DFT results

LaPtP (lanthanum platinum phosphide) (space group No. 194), on the lattice of LaPtAs by PBEsol (remark: doubtful) → phonon contribution to the basal-plane electrical resistivity at 300 K 48.98 μΩ cm, ρ_c (phonon-limited, 300 K) 179.6 μΩ cm, total EPC strength λ 0.186, mean free path of electrons at 300 K 9.113 nm